| Compound | Symmetry | System | Method | Remark | Density of states within about 0.4 eV of the Fermi level [states/eV per atom] |
|---|---|---|---|---|---|
| TiTe2 | R-3m | neutral V_Te, calculated in a cell of 36 atoms | r²SCAN+D3(BJ) | - | 0.497 |
| Nb2CN | Cmc21 | B_N, 1 in every 8 substituted | r²SCAN+SOC | - | 0.577 |
| Ba8Bi5Te | I-4 | - | HISS | - | 0.612 |
| Ag7Au2Cu6 | R3 | - | BLYP | - | 0.284 |
| Ti3S4Se2 | P3m1 | Te_Se (site 2 of 2), 1 in every 8 substituted | DFT (LDA) | - | 0.310 |
| In2Al2N3Sb | Pm | Si_N (site 3 of 6), 1 in every 12 substituted | DFT-PBEsol | - | 0.134 |
| Ru3PtPd2Si3 | Pm | - | rev-vdW-DF2 | - | 0.697 |
| Pt3Cu4 | R3 | Zn_Pt, dopant: Zn, 16.7% | DFT-HSE06 | - | 0.268 |
| Ag3Cu2Al5 | Cm | Si_Al (next to 1 Ag, 6 Al and 5 Cu), 1 in every 15 substituted | DFT-r2SCAN | - | 0.248 |
| NbWTe4 | P-3m1 | - | r²SCAN+SOC | doubtful: a reported test of magnetic order or of stability may not show what is said of it | 0.454 |
| Hf3ZrO | R-3m | Sn_Zr, 1 in every 7 substituted | r²SCAN+SOC | - | 0.673 |
| MgPt2Zn2Ga2 | R-3m | Ni_Pt, 1 in every 8 substituted | DFT-HSE06 | - | 0.217 |
| Ag7Al3 | P-1 | Sn_Al (next to 12 Ag), 1 in every 9 substituted | DFT-HSE06 | doubtful | 0.231 |
| VMo5Ge2 | P-4m2 | neutral Vac_V, calculated in a cell of 32 atoms | r²SCAN+D3(BJ) | - | 0.510 |
| Ti5Cu | Cmmm | Ni substituting for Cu, 1 in 6 | DFT-r2SCAN | - | 1.356 |
| CaAg4Al6 | P-6m2 | - | vdW-DF2 | - | 0.349 |